Calculated properties

DD-PBE0 on HSE06 geometries gives a nearest-neighbor Cl_O–Fᵢ pair in m-zirconia (charge +1, spin 1/2, on the O site with 3 Zr at a mean 2.09 Å, about C1 symmetry, nucleus: Cl with 1 O at 2.21 Å, 4 Zr at 2.47 to 2.92 Å and 1 F at 2.49 Å, part of the defect, 2.21 Å from the atom with the most spin) (remark: this charge is never the stable one) a ³⁵Cl NQCC of -27.5 MHz and a spin density integrated over the atom's Voronoi cell of 0.248 electrons.